Simulation summary

RPBE run on diffusion of the interstitial F along the (101)[010] symmetric tilt grain boundary in θ-CuAl2 (remark: not checked against measurements; a lower structure of the clean boundary exists) finished: E_segr vs the same defect in bulk CuAl2 (<0 = bound) = -0.51 eV
harmonic transition-state theory on RPBE//rev-vdW-DF2 run on SiH3Cl* → SiH2Cl* + H* on Br-precovered, Si-terminated TaSi2(10-12) (7.9 Br/nm²), surface cell area 1.53 nm² (remark: the surface itself rearranges; the layer rearranges into a higher form than its reference, and a lower one may exist; an adsorbed state may be short-lived; the layer has a lower arrangement that the search missed; may include a further rebuilding of the surface) finished: log10 of the reverse reaction rate per site in s⁻¹ at unit coverages and 300 °C = 4.7
RPBE on r²SCAN geometries run on tantalum monocarbide (Fm-3m), interstitial iron (remark: not checked against measurements) finished: Fe defect formation energy (reference: elemental bulk Fe) = 5.22 eV
RPBE ΔSCF on r²SCAN+rVV10 geometries run on uncovered (111) face of gold, C atom (in C2H6N; bonded to 3 H and N; one of 2 alike) of the adsorbed product of the step SiMe3(NMe2) → SiMe3* + NMe2*, 0.86 nm⁻² coverage (remark: not checked against measurements; the real surface's full reconstruction is left out; the product may have lower forms) finished: core-level C 1s binding-energy shift (relative to C bonded to 3 H and N in gaseous SiMe3(NMe2), after adding the adsorbate-free surface's work function) = -1.38 eV
rev-vdW-DF2 run on H2O(a) → OH(a) + H(a) on Ir(111) precovered with 1.9 hexafluoroacetylacetonato ligands/nm², 1.61 nm² cell, hfac: hexafluoroacetylacetonate (remark: the layer rearranges into a higher form than its reference, and a lower one may exist) finished: breaking O-H bond distance at the TS = 1.46 Å, magnitude of the imaginary vibrational wavenumber at the saddle point, slab kept rigid = 1019 cm⁻¹, net charge on the adsorbate at the saddle point (Bader partitioning) = -0.15 e, zero-point energy correction to the forward activation energy = -0.19 eV
r2SCAN run on amorphous InGaZnO4 (cooled at 3 K/ps), O atom (bonded to 1 In, 1 Ga and 2 Zn; 3.27 Å from the defect) at an O vacancy (charge 0; the missing O was bonded to 2 In and 1 Ga; nearest metals In at 1.4 Å, In at 2.3 Å, Ga at 2.4 Å, In at 3.1 Å and Zn at 3.2 Å) (remark: such values missed their lab check; a learned potential made the glass) finished: oxygen-17 quadrupolar coupling C_Q = 3.07 MHz, EFG tensor asymmetry = 0.41
r²SCAN-D4//ωB97X-D3(BJ) run on gas-phase silylation Ir(hfac)(CO)2 + SiH4 → Ir(SiH3)(CO)2 + Hhfac, Hhfac: hexafluoroacetylacetone (enol), hfac: hexafluoroacetylacetonate (remark: not checked against measurements) finished: enthalpy change at 298 K from the separated reactants to the singlet activated complex of step 2 of 2 = 61.9 kJ mol⁻¹
HSE06 ΔSCF on r²SCAN+rVV10 geometries run on F/a-HfO2 at 6.7 F atoms nm⁻², C atom (bonded to H and 3 F) of intact adsorbed CHF3, 0.84 nm⁻² coverage (remark: not checked against measurements; one small patch, and a learned potential made the glass; the surface is metastable, as it has a lower form; less sure, as electrons probably drifted into a level that the hole pulls down) finished: C 1s core-level shift relative to C bonded to H and 3 F in gas-phase CHF3 = -0.48 eV
optB88-vdW on rev-vdW-DF2 geometries run on bare Nb(110), ordered monolayer of the amine C4H11N (R-NH2 → RNH2*, R = butyl), 3.72 molecules per nm², 2 per cell (remark: not checked against measurements; noisy by about 0.05 eV) finished: surface work function prior to functionalisation = 4.70 eV
LAK ΔSCF on r²SCAN geometries run on amorphous In-Ga oxide (In:Ga = 1:5), Ga atom (neighbours O at 1.78, 1.85, 1.91 and 1.96 Å; nearest metal In at 3.10 Å; 1.64 Å from the defect) at an O vacancy (charge +2; the missing O was bonded to 3 Ga; nearest metals Ga at 1.6 Å, Ga at 2.4 Å, Ga at 3.1 Å, In at 3.3 Å and Ga at 3.6 Å) (remark: not checked against measurements; a learned potential made the glass; includes a lasting rearrangement of the glass; without the cell's charged background, about 0.2 eV higher per unit of positive charge) finished: ΔEB(Ga 2p) with respect to the pristine-film Ga average = 0.13 eV
optB88-vdW//rev-vdW-DF2 run on reaction AlH3(N(CH3)3)* → AlH2(N(CH3)3)* + H* on Al-terminated Al3Ta(110) precovered with 5.7 I per nm², surface cell area 1.4 nm² (remark: the same calculation in rev-vdW-DF2 missed its lab check on clean surfaces' barriers; the layer rearranges into a higher form than its reference, and a lower one may exist; an adsorbed state may be short-lived) finished: Ea from the adsorbed reactant = 0.36 eV
r²SCAN on r²SCAN+rVV10 geometries run on Ge(100)-(2×1), with one OH and one H on each dimer, and every OH on the same side of the row, C atom (in C2H5Zn; bonded to 3 H and C) of the adsorbed product of the step O-H* + ZnEt2 → O-ZnEt* + C2H6, coverage 0.78 per nm² (remark: the product may have lower forms) finished: ground-state Bader charge of C = 0.04 e, final-state partial charge on C from Bader analysis, including the charge of the core hole = -1.11 e, Bader electrons gained by the adsorbate upon core-hole creation (overestimates the charge transfer) = 0.11
rev-vdW-DF2//r²SCAN+rVV10 run on HCOOH adsorbate on the (110) face of fluorinated rutile TiO2, 5.2 terminal F/nm² and 5.2 bridging F/nm², molecularly adsorbed at 0.87 per nm² (remark: not checked against measurements; depends on the slab's thickness; the surface is metastable, as it has a lower form) finished: adsorption energy, defined as E(adsorbate/surface) − E(surface) − E(free adsorbate) = -0.26 eV
HSE06 run on interstitial H near the Ge(110)/GeO2 interface, site in a-GeO2 at 4.8 Å from interface no. 2, coordinated by 1 O in the +1 state and by 1 O in the -1 state (remark: one site in one model; its depth differs with its charge) finished: net spin polarization N↑ − N↓ in charge state +1 = 0.00 μB, closest-neighbor bond length of the H atom, to O, charge state +1 = 1.022 Å, q_IAO(H), charge state +1 = 0.40 e
rev-vdW-DF2//r²SCAN+rVV10 run on α-AlF3(11-20), reaction Al(C2H5)2* + F* + C2H6(g) → Al(C2H5)3* + HF(g) at a top Al atom (originally bonded to 5 F), 1.39 nm² surface cell (remark: not checked against measurements; a state may be metastable) finished: ΔE_uptake of the ligand = 2.58 eV
LDA run on antipolar o-HfO2 (Pbca) with 6.25% Gd cation substitution compensated by 1.56% vacancies on the O sublattice, lattice-matched to the polar phase's (111) plane under -2% biaxial strain, own minimum-energy orientation, cation disorder from a single Hf30Gd2O63 SQS (remark: not checked against measurements) finished: min(apc, bpc, cpc) = 4.957 Å, bpc (apc ≤ bpc ≤ cpc) = 4.995 Å, maximum pseudocubic lattice parameter = 5.143 Å
r²SCAN+rVV10 run on slab model of the monoclinic HfO2 (111) surface (P21/c, free-standing, 6 cation layers), clean surfaces, 2 Y substituting for Hf and 1 O vacancy per 49 Å² cell, dopants in the surface cation layer (remark: not checked against measurements) finished: mean change on doping in the bond vectors of cation layer 1, counted from the face near the dopants = 0.42 Å, mean change on doping in the bond vectors of cation layer 2, counted from the face near the dopants = 0.17 Å, mean change on doping in the bond vectors of cation layer 3, counted from the face near the dopants = 0.03 Å, mean change on doping in the bond vectors of cation layer 4, counted from the face near the dopants = 0.01 Å, mean change on doping in the bond vectors of cation layer 5, counted from the face near the dopants = 0.01 Å, mean change on doping in the bond vectors of cation layer 6, counted from the face near the dopants = 0.01 Å
RPBE//r²SCAN+rVV10 run on bare RuO2(110), reaction H2 → H* + H* (dissociative adsorption), 1.18 nm² cell (remark: not checked against measurements; its electronic state is in doubt; r2SCAN+rVV10's magnetism here may be an artefact) finished: E_ads before reaction (negative = bound) = -0.17 eV, reaction energy with the separated reactants as the zero of energy, to the product = -0.66 eV, E_rxn at the most stable site found (product vs. separated reactants) = -1.60 eV
DD-PBE0 on HSE06 geometries run on wurtzite AlN (P63mc), Pt on Al's site, charge +2, spin 1/2, about Cs symmetry, nucleus: Al with 4 N at 1.85 to 1.94 Å, 2.97 Å from the atom with the most spin, mean of 2 alike (remark: the isotropic part lacks core polarization) finished: isotropic ²⁷Al HFCC = -5.04 MHz, b(²⁷Al) = (A∥ − A_iso)/2 = 0.41 MHz
HSE06 ΔSCF on r²SCAN geometries run on zinc-blende CdTe (F-43m), vacancy of Te, charge +2, atom: Cd with 3 Te at 2.76 Å, 3.6 Å from the defect (remark: such values missed their lab check, which had only other elements) finished: Cd 3d core-level binding energy shift from the defect-free crystal = 0.98 eV
rev-vdW-DF2 run on COOH adsorbate on Ru(0001) with a preadsorbed Me-amd density of 3.1 nm⁻², 1.59 nm² cell, Me-amd: N,N'-dimethylacetamidinate (remark: this method missed its lab check on clean surfaces) finished: E_f [H2O(g)/CH4(g)/H2(g) reference] = 1.21 eV
HSE06-D3(BJ) run on low-cristobalite SiO2(101) (single-silanol coverage: 4.9 nm⁻²), band of the bend of OH bonded to Hf and Si (one mode per cell) at the reacting site before the step O-HfBr3* + H2S → O-HfBr2(SH)* + HBr (earlier: HfBr4 binds at O-H and loses Br as HBr), cell area 1.6 nm² (remark: not checked against measurements) finished: per-cell infrared absorption intensity for light polarized normal to the surface = 120 km/mol
r2SCAN run on amorphous In-Ga mixed oxide with a molar In-to-Ga ratio of 1:1, O atom (bonded to 2 In and 1 Ga; 2.97 Å from the defect) (the lower in coupling of 2 such) at an O vacancy (charge +2; the missing O was bonded to 1 In and 2 Ga; nearest metals Ga at 1.7 Å, Ga at 1.8 Å, In at 2.1 Å, Ga at 2.9 Å and Ga at 3.2 Å) (remark: such values missed their lab check; a learned potential made the glass; includes a lasting rearrangement of the glass) finished: oxygen-17 quadrupolar coupling C_Q = 5.42 MHz, EFG tensor asymmetry = 0.50
r2SCAN run on HfO2/SiO2 bilayer on Si(110), Si dangling bond (backed by three Si, a centre of the Pb family) near the interface, 0.8 Å into the Si from interface 4, the lower (110) face of Si against SiO2, total charge 0, reaction: Si• + H2 → Si-H + H (remark: one path at one site in one model; the released atom ends up bonded, not free; the same calculation in HSE06 missed its lab check) finished: initial-state energy relative to the isolated neutral dangling bond and gas-phase H2 = 0.25 eV, apparent activation energy relative to the separated neutral dangling bond and gas-phase H2 = 0.79 eV, formation energy of the final state from the neutral dangling bond and gas-phase H2 = 0.22 eV
r2SCAN run on amorphous mixed oxide of indium, gallium and zinc in the atomic proportions 1:2:1, O atom (bonded to 1 In and 2 Ga; 2.89 Å from the defect) at an O vacancy holding one H (charge +1; as H on metal; the missing O was bonded to 1 In, 1 Ga and 1 Zn; nearest metals Ga at 1.8 Å, Zn at 2.3 Å, In at 2.6 Å, Ga at 3.2 Å and Zn at 3.3 Å) (remark: not checked against measurements; a learned potential made the glass; without the cell's charged background, about 0.2 eV higher per unit of positive charge; with the core hole its sign may differ) finished: initial-state O 1s binding energy relative to the average for oxygen in the defect-free film = 0.18 eV, O 1s BE shift (initial state only, same atom, defective minus pristine) = -0.04 eV
r²SCAN-D4/SMD//B3LYP-D4 run on OH⁻-mediated Ge–O cleavage of Ge(OH)F2-OSiH3, a cluster model of oxidized SiGe, in aqueous solution, explicit solvation by 3 further H2O, 1 mol dm⁻³ etchant, by an associative mechanism (remark: this method missed its lab check; the change with temperature is unreliable) finished: log10 of the Eyring rate constant per bond (s⁻¹) at 80 °C and 1 M etchant = 6.4
r2SCAN run on nickel monosilicide (Pnma), added Si atom, occupying a Ni site after displacing its Ni atom finished: defect relaxation volume (192-site supercell) = 18.7 Å³, minimum interatomic distance between the defect atom and Ni = 2.18 Å, Q_Bader(Si), defect atom = 0.24 e
transition-state theory on RPBE run on a single Ni adatom on Co(0001) under 1.5% of biaxial compression (remark: not checked against measurements; only a scale, as the barrier is under 3 kT) finished: surface-diffusion hop rate per path, lowest-barrier direction, 250 °C = 1.4e+11 s⁻¹, surface-diffusion hop rate per path, lowest-barrier direction, 400 °C = 2.6e+11 s⁻¹
HSE06 on r²SCAN geometries run on amorphous In-Zn mixed oxide with a molar In-to-Zn ratio of 1:1, In atom (bonded to 4 O; to 5 O without the defect; 3.81 Å from the defect) at an O vacancy (charge +2; the missing O was bonded to 3 In and 1 Zn; nearest metals In at 2.0 Å, Zn at 2.2 Å, In at 2.4 Å, In at 2.5 Å and In at 3.5 Å) (remark: such values missed their lab check, which had only other elements; a learned potential made the glass) finished: ¹¹⁵In quadrupolar coupling constant C_Q = -350 MHz
HISS run on Pt on Si's site near the interface of SiO2 on Si(001) (model 3), Si side of interface 1, d = 3.4 Å (remark: one site in one model) finished: Et − Ev (0/-1), Si = 1.06 eV
r2SCAN run on H-passivated Si(100)-2×1 (one H on every dimer atom) after an uptake of 0.8 HF/nm², recoil ejection of H from the surface, primary knock-on atom H, 0.01 Å deeper than the outermost atom, 1 H–Si bond to the slab, directed along the normal toward vacuum, 1.18 nm² cell, 0 K (remark: Bader's method divides the host's own bonds unreliably) finished: average QTAIM charge of the Si atoms directly bonded to it before the impulse = 0.58 e
harmonic transition-state theory on rev-vdW-DF2 run on the reaction SiH3N(CH3)2* → N(CH3)2* + SiH3* on Si-terminated C54-TiSi2(111) precovered with 5.9 I per nm², 1.36 nm² cell (remark: this method missed its lab check on clean surfaces' barriers; the layer has a lower arrangement that the search missed; the surface itself rearranges; any barrier to entering the layer is left out; may be too fast, as any rise to the separated fragments isn't counted) finished: log10 γ (reaction probability per gas-phase collision with the surface, no blocking by the layer, 300 °C) = -7.5